Compound  Case  Method  Remark  Chlorine-aluminum distance in the transition-state geometry, for the bond that forms [Å]  Aluminum-fluorine distance in the transition-state geometry, for the bond that forms [Å]  Aluminum-chlorine distance in the transition-state geometry, for the bond that breaks [Å]  Lower bound on the imaginary frequency of the transition state [cm-1]
(011̄2) surface of α-AlF₃ at its pentacoordinate site  ligand transfer F* + AlCl(CH3)2 → Cl* + AlF(CH3)2, which hands Cl to a top Al atom (originally bonded to 5 F; already with 1 Cl in place of as many F), A = 1.92 nm² per surface cell  r2SCAN+rVV10  other bonds change too; the saddle covers only part of the step; the saddle may be that of another motion  2.75  3.72  2.19  50